Formula  Space group  Case  Method  Remark  Result
SrAg6F8  R-3  holes  HSE06 + spin-orbit coupling  The holes are so heavy that they may hop rather than move in bands, which the calculation assumes  S at carrier concentration 1e+18 cm⁻³ and T = 600 K 880 μV/K; S at carrier concentration 1e+19 cm⁻³ and T = 600 K 682 μV/K; S at carrier concentration 1e+20 cm⁻³ and T = 600 K 484 μV/K; S at carrier concentration 1e+21 cm⁻³ and T = 600 K 290 μV/K
Al2Mg2S5  P-3m1  p-type transport  HSE06 + spin-orbit coupling  -  S at carrier concentration 1e+18 cm⁻³ and T = 600 K 696 μV/K; S at carrier concentration 1e+19 cm⁻³ and T = 600 K 498 μV/K; S at carrier concentration 1e+20 cm⁻³ and T = 600 K 301 μV/K; S at carrier concentration 1e+21 cm⁻³ and T = 600 K 104 μV/K
LaNbO6Sr2  P21/c  electron transport  r²SCAN + spin-orbit coupling  -  S at carrier concentration 1e+18 cm⁻³ and T = 600 K -674 μV/K; S at carrier concentration 1e+19 cm⁻³ and T = 600 K -477 μV/K; S at carrier concentration 1e+20 cm⁻³ and T = 600 K -293 μV/K; S at carrier concentration 1e+21 cm⁻³ and T = 600 K -147 μV/K
HgC4N2H4Cl2  C2/m  p-type transport  r²SCAN + spin-orbit coupling  -  S at carrier concentration 1e+18 cm⁻³ and T = 600 K 741 μV/K; S at carrier concentration 1e+19 cm⁻³ and T = 600 K 543 μV/K; S at carrier concentration 1e+20 cm⁻³ and T = 600 K 348 μV/K; S at carrier concentration 1e+21 cm⁻³ and T = 600 K 171 μV/K
O6PdPt2Zn  Cmmm  p-type transport  HSE06 + spin-orbit coupling  -  S at carrier concentration 1e+18 cm⁻³ and T = 600 K 717 μV/K; S at carrier concentration 1e+19 cm⁻³ and T = 600 K 518 μV/K; S at carrier concentration 1e+20 cm⁻³ and T = 600 K 321 μV/K; S at carrier concentration 1e+21 cm⁻³ and T = 600 K 125 μV/K
Mg(AsF6)2  P-1  electrons  HSE06 + spin-orbit coupling  -  S at carrier concentration 1e+18 cm⁻³ and T = 600 K -567 μV/K; S at carrier concentration 1e+19 cm⁻³ and T = 600 K -370 μV/K; S at carrier concentration 1e+20 cm⁻³ and T = 600 K -183 μV/K; S at carrier concentration 1e+21 cm⁻³ and T = 600 K -50 μV/K
La2CuS4  P21/c  holes  r²SCAN + spin-orbit coupling  -  S at carrier concentration 1e+18 cm⁻³ and T = 600 K 659 μV/K; S at carrier concentration 1e+19 cm⁻³ and T = 600 K 461 μV/K; S at carrier concentration 1e+20 cm⁻³ and T = 600 K 264 μV/K; S at carrier concentration 1e+21 cm⁻³ and T = 600 K 84 μV/K
Ge3S4Sn  Pm  p-type transport  HSE06 + spin-orbit coupling  -  S at carrier concentration 1e+18 cm⁻³ and T = 600 K 666 μV/K; S at carrier concentration 1e+19 cm⁻³ and T = 600 K 468 μV/K; S at carrier concentration 1e+20 cm⁻³ and T = 600 K 275 μV/K; S at carrier concentration 1e+21 cm⁻³ and T = 600 K 107 μV/K
KAuSe2  P4/mbm  holes  r²SCAN + spin-orbit coupling  The undoped crystal's own electrons and holes change the coefficient by 10 μV/K or more up to 10¹⁹ per cm³ at 900 K, and the second set's often at heavier doping and lower temperature too. Those values, of which some even have their sign reversed, hang on the gap, and on giving electrons and holes the same relaxation time. r2SCAN usually makes a gap too narrow. HSE06 gives these bands a gap of 1.60 eV  S at carrier concentration 1e+18 cm⁻³ and T = 600 K 676 μV/K; S at carrier concentration 1e+19 cm⁻³ and T = 600 K 481 μV/K; S at carrier concentration 1e+20 cm⁻³ and T = 600 K 287 μV/K; S at carrier concentration 1e+21 cm⁻³ and T = 600 K 131 μV/K
α-N4Si3  -  p-type transport  r²SCAN + spin-orbit coupling  -  S at carrier concentration 1e+18 cm⁻³ and T = 600 K 704 μV/K; S at carrier concentration 1e+19 cm⁻³ and T = 600 K 505 μV/K; S at carrier concentration 1e+20 cm⁻³ and T = 600 K 305 μV/K; S at carrier concentration 1e+21 cm⁻³ and T = 600 K 93 μV/K
Al2Ba3P4  Pnma  p-type transport  r²SCAN + spin-orbit coupling  -  S at carrier concentration 1e+18 cm⁻³ and T = 600 K 672 μV/K; S at carrier concentration 1e+19 cm⁻³ and T = 600 K 474 μV/K; S at carrier concentration 1e+20 cm⁻³ and T = 600 K 280 μV/K; S at carrier concentration 1e+21 cm⁻³ and T = 600 K 105 μV/K
Ag2O3Se  P21/c  p-type transport  r²SCAN + spin-orbit coupling  -  S at carrier concentration 1e+18 cm⁻³ and T = 600 K 810 μV/K; S at carrier concentration 1e+19 cm⁻³ and T = 600 K 612 μV/K; S at carrier concentration 1e+20 cm⁻³ and T = 600 K 414 μV/K; S at carrier concentration 1e+21 cm⁻³ and T = 600 K 218 μV/K
O20Sn9Ti  C2/m  electron transport  r²SCAN + spin-orbit coupling  -  S at carrier concentration 1e+18 cm⁻³ and T = 600 K -414 μV/K; S at carrier concentration 1e+19 cm⁻³ and T = 600 K -223 μV/K; S at carrier concentration 1e+20 cm⁻³ and T = 600 K -74 μV/K
Sr2Sb2O2S3  C2/m  electrons  r²SCAN + spin-orbit coupling  -  S at carrier concentration 1e+18 cm⁻³ and T = 600 K -598 μV/K; S at carrier concentration 1e+19 cm⁻³ and T = 600 K -401 μV/K; S at carrier concentration 1e+20 cm⁻³ and T = 600 K -216 μV/K; S at carrier concentration 1e+21 cm⁻³ and T = 600 K -68 μV/K
ZrTe5  Cmcm  electrons  HSE06 + spin-orbit coupling  -  S at carrier concentration 1e+18 cm⁻³ and T = 600 K -94 μV/K; S at carrier concentration 1e+19 cm⁻³ and T = 600 K -174 μV/K; S at carrier concentration 1e+20 cm⁻³ and T = 600 K -203 μV/K; S at carrier concentration 1e+21 cm⁻³ and T = 600 K -81 μV/K
Sc11Nb3O24  P1  electrons  r²SCAN + spin-orbit coupling  The electrons are so heavy that they may hop rather than move in bands, which the calculation assumes  S at carrier concentration 1e+18 cm⁻³ and T = 600 K -759 μV/K; S at carrier concentration 1e+19 cm⁻³ and T = 600 K -560 μV/K; S at carrier concentration 1e+20 cm⁻³ and T = 600 K -362 μV/K; S at carrier concentration 1e+21 cm⁻³ and T = 600 K -161 μV/K
NdB3O6  C2/c  electrons  r²SCAN + spin-orbit coupling  -  S at carrier concentration 1e+18 cm⁻³ and T = 600 K -770 μV/K; S at carrier concentration 1e+19 cm⁻³ and T = 600 K -571 μV/K; S at carrier concentration 1e+20 cm⁻³ and T = 600 K -373 μV/K; S at carrier concentration 1e+21 cm⁻³ and T = 600 K -174 μV/K
F6In2Si  Fmmm  electron transport  HSE06 + spin-orbit coupling  -  S at carrier concentration 1e+18 cm⁻³ and T = 600 K -612 μV/K; S at carrier concentration 1e+19 cm⁻³ and T = 600 K -414 μV/K; S at carrier concentration 1e+20 cm⁻³ and T = 600 K -224 μV/K; S at carrier concentration 1e+21 cm⁻³ and T = 600 K -78 μV/K
Ba3In2O5Cl2  I4/mmm  holes  HSE06 + spin-orbit coupling  -  S at carrier concentration 1e+18 cm⁻³ and T = 600 K 615 μV/K; S at carrier concentration 1e+19 cm⁻³ and T = 600 K 416 μV/K; S at carrier concentration 1e+20 cm⁻³ and T = 600 K 219 μV/K; S at carrier concentration 1e+21 cm⁻³ and T = 600 K 49 μV/K
AsCa4OSb  I4mm  electron transport  HSE06 + spin-orbit coupling  -  S at carrier concentration 1e+18 cm⁻³ and T = 600 K -448 μV/K; S at carrier concentration 1e+19 cm⁻³ and T = 600 K -255 μV/K; S at carrier concentration 1e+20 cm⁻³ and T = 600 K -101 μV/K
NbNiTe5  Cmcm  electrons  HSE06 + spin-orbit coupling  -  S at carrier concentration 1e+18 cm⁻³ and T = 600 K 1 μV/K; S at carrier concentration 1e+19 cm⁻³ and T = 600 K 1 μV/K; S at carrier concentration 1e+20 cm⁻³ and T = 600 K 2 μV/K; S at carrier concentration 1e+21 cm⁻³ and T = 600 K 2 μV/K
Ga2S2Se2Zn  C2  electron transport  r²SCAN + spin-orbit coupling  -  S at carrier concentration 1e+18 cm⁻³ and T = 600 K -387 μV/K; S at carrier concentration 1e+19 cm⁻³ and T = 600 K -200 μV/K; S at carrier concentration 1e+20 cm⁻³ and T = 600 K -78 μV/K
LaOPZn  P4/nmm  p-type transport  HSE06 + spin-orbit coupling  -  S at carrier concentration 1e+18 cm⁻³ and T = 600 K 644 μV/K; S at carrier concentration 1e+19 cm⁻³ and T = 600 K 446 μV/K; S at carrier concentration 1e+20 cm⁻³ and T = 600 K 254 μV/K; S at carrier concentration 1e+21 cm⁻³ and T = 600 K 82 μV/K
Ca2O8Pd3  R-3m  p-type transport  r²SCAN + spin-orbit coupling  The undoped crystal's own electrons and holes change the coefficient by 10 μV/K or more up to 10¹⁹ per cm³ at 900 K, and the second set's often at heavier doping and lower temperature too. Those values, of which some even have their sign reversed, hang on the gap, and on giving electrons and holes the same relaxation time. r2SCAN usually makes a gap too narrow. HSE06 gives these bands a gap of 2.78 eV; The holes are so heavy that they may hop rather than move in bands, which the calculation assumes  S at carrier concentration 1e+18 cm⁻³ and T = 600 K 795 μV/K; S at carrier concentration 1e+19 cm⁻³ and T = 600 K 597 μV/K; S at carrier concentration 1e+20 cm⁻³ and T = 600 K 400 μV/K; S at carrier concentration 1e+21 cm⁻³ and T = 600 K 206 μV/K
PbBPO5  P3121  holes  HSE06 + spin-orbit coupling  -  S at carrier concentration 1e+18 cm⁻³ and T = 600 K 787 μV/K; S at carrier concentration 1e+19 cm⁻³ and T = 600 K 589 μV/K; S at carrier concentration 1e+20 cm⁻³ and T = 600 K 391 μV/K; S at carrier concentration 1e+21 cm⁻³ and T = 600 K 194 μV/K
Ag2SiP2  I-42d  holes  HSE06 + spin-orbit coupling  -  S at carrier concentration 1e+18 cm⁻³ and T = 600 K 425 μV/K; S at carrier concentration 1e+19 cm⁻³ and T = 600 K 237 μV/K; S at carrier concentration 1e+20 cm⁻³ and T = 600 K 97 μV/K
MgBe2As2  P-3m1  holes  r²SCAN + spin-orbit coupling  The undoped crystal's own electrons and holes change the coefficient by 10 μV/K or more up to 10¹⁸ per cm³ at 900 K, and the second set's often at heavier doping and lower temperature too. Those values hang on the gap, and on giving electrons and holes the same relaxation time. r2SCAN usually makes a gap too narrow. HSE06 gives these bands a gap of 0.84 eV  S at carrier concentration 1e+18 cm⁻³ and T = 600 K 516 μV/K; S at carrier concentration 1e+19 cm⁻³ and T = 600 K 324 μV/K; S at carrier concentration 1e+20 cm⁻³ and T = 600 K 167 μV/K; S at carrier concentration 1e+21 cm⁻³ and T = 600 K 64 μV/K
AsBi2Mg6N  Fm-3m  electron transport  r²SCAN + spin-orbit coupling  The undoped crystal's own electrons and holes change the coefficient by 10 μV/K or more up to 10¹⁸ per cm³ at 900 K, and the second set's often at heavier doping and lower temperature too. Those values hang on the gap, and on giving electrons and holes the same relaxation time. r2SCAN usually makes a gap too narrow. HSE06 gives these bands a gap of 0.39 eV  S at carrier concentration 1e+18 cm⁻³ and T = 600 K -221 μV/K; S at carrier concentration 1e+19 cm⁻³ and T = 600 K -147 μV/K; S at carrier concentration 1e+20 cm⁻³ and T = 600 K -144 μV/K
La2Ag2O2SeS  P4mm  electrons  r²SCAN + spin-orbit coupling  -  S at carrier concentration 1e+18 cm⁻³ and T = 600 K -451 μV/K; S at carrier concentration 1e+19 cm⁻³ and T = 600 K -258 μV/K; S at carrier concentration 1e+20 cm⁻³ and T = 600 K -99 μV/K
F3GaH3N  Aem2  p-type transport  HSE06 + spin-orbit coupling  The holes are so heavy that they may hop rather than move in bands, which the calculation assumes  S at carrier concentration 1e+18 cm⁻³ and T = 600 K 871 μV/K; S at carrier concentration 1e+19 cm⁻³ and T = 600 K 672 μV/K; S at carrier concentration 1e+20 cm⁻³ and T = 600 K 474 μV/K; S at carrier concentration 1e+21 cm⁻³ and T = 600 K 275 μV/K
CaIn2  P63/mmc  electrons  r²SCAN + spin-orbit coupling  The undoped crystal's own electrons and holes change the coefficient by 10 μV/K or more up to 10²¹ per cm³ at 300 K, up to 10²¹ at 600 K and up to 10²¹ at 900 K, and the second set's often at heavier doping and lower temperature too. Those values hang on the overlap, and on giving electrons and holes the same relaxation time. r2SCAN can close a real gap. HSE06 gives these bands no gap  S at carrier concentration 1e+18 cm⁻³ and T = 600 K -28 μV/K; S at carrier concentration 1e+19 cm⁻³ and T = 600 K -28 μV/K; S at carrier concentration 1e+20 cm⁻³ and T = 600 K -31 μV/K; S at carrier concentration 1e+21 cm⁻³ and T = 600 K -40 μV/K
O8Ta2Zn3  C2/c  p-type transport  r²SCAN + spin-orbit coupling  The holes are so heavy that they may hop rather than move in bands, which the calculation assumes  S at carrier concentration 1e+18 cm⁻³ and T = 600 K 817 μV/K; S at carrier concentration 1e+19 cm⁻³ and T = 600 K 619 μV/K; S at carrier concentration 1e+20 cm⁻³ and T = 600 K 420 μV/K; S at carrier concentration 1e+21 cm⁻³ and T = 600 K 222 μV/K